Calculated properties

r2SCAN meta-GGA gives Ba2Pd3GaSn4 (P-4m2, #115) an electrons per atom (filled shells, Ba 5p) of 6.0, a band centre from the Fermi level (filled shells, Ba 5p) of -13.49 eV, an electrons per atom (filled shells, Pd 4d) of 9.4, a band centre from the Fermi level (filled shells, Pd 4d) of -3.05 eV, an electrons per atom (filled shells, Ga 4s) of 1.2 and a band centre from the Fermi level (filled shells, Ga 4s) of -6.33 eV.
r2SCAN meta-GGA predicts that neodymium arsenate (P2_1/c, #14) has an electrons per atom (filled shells, Nd 5d) of 1.1, a band centre from the valence band top (filled shells, Nd 5d) of -2.62 eV, an electrons per atom (filled shells, As 4s) of 0.6, a band centre from the valence band top (filled shells, As 4s) of -7.73 eV, an electrons per atom (filled shells, As 4p) of 1.2 and a band centre from the valence band top (filled shells, As 4p) of -4.28 eV.
r2SCAN meta-GGA predicts that LuNiGe2 (Immm, #71) has an electrons per atom (filled shells, Lu 5d) of 2.3, a band centre from the Fermi level (filled shells, Lu 5d) of -3.42 eV, an electrons per atom (filled shells, Lu 4f) of 14, a band centre from the Fermi level (filled shells, Lu 4f) of -5.26 eV, an electrons per atom (filled shells, Ni 3d) of 8.9 and a band centre from the Fermi level (filled shells, Ni 3d) of -2.56 eV.
r2SCAN+rVV10 predicts that ordered LaSb0.8As0.2 (I4/mmm, #139) has an electrons per atom (filled shells, La 5d) of 1.9, an electrons per atom (filled shells, La 4f) of 0.2, a band centre from the Fermi level (filled shells, La 4f) of -1.17 eV, an electrons per atom (filled shells, Sb 5s) of 1.5, a band centre from the Fermi level (filled shells, Sb 5s) of -8.42 eV and an electrons per atom (filled shells, Sb 5p) of 3.8.